When Ca3Ag4 in R-3 is calculated with r²SCAN, the V_zz(Ca) is -0.85 ×10²¹ V/m², the EFG asymmetry parameter η at the Ca site is 0.62, the Ca NQCC (absolute value) is 0.835 MHz and the highest ν_NQR(Ca) is 0.172 MHz. When FeCo2 in C2/m is calculated with r²SCAN, the V_zz(Fe) is 0.61 ×10²¹ V/m² and the EFG asymmetry parameter η at the Fe site is 0.34. We ran r²SCAN+rVV10 on Sr3RhBi in C2/m and found that its V_zz(Rh) is 3.01 ×10²¹ V/m², its EFG asymmetry parameter η at the Rh site is 0.91, its V_zz(Bi) is 16.2 ×10²¹ V/m², its EFG asymmetry parameter η at the Bi site is 0.56, its Bi NQCC (absolute value) is 165 MHz and its highest ν_NQR(Bi) is 26.8 MHz. We ran r²SCAN on SrTaRuAs2 in I-4m2 and found that its V_zz(Sr) is -3.31 ×10²¹ V/m², its EFG asymmetry parameter η at the Sr site is 0.00, its Sr NQCC (absolute value) is 24.4 MHz, its highest ν_NQR(Sr) is 4.07 MHz, its V_zz(Ta) is 22.3 ×10²¹ V/m² and its EFG asymmetry parameter η at the Ta site is 0.00.